Computed values

- SmYGe2 (P21/m): DFT-r2SCAN mean energy for a set of vacant lattice sites 1.91 eV
- Mg5Rh2Pd (Immm): DFT (LDA) calculated density 5.83 g cm⁻³, electronic DOS g(EF) 0.29 per eV per atom